With GGA-PBEsol, we obtain for rhombohedral iron nickel telluride (Fe2NiTe3) [#167] (remark: doubtful: the cell and its end members may not have kept one structure) an energy of mixing from FeTe and NiTe in the P63/mmc structure of 10.22 meV/atom.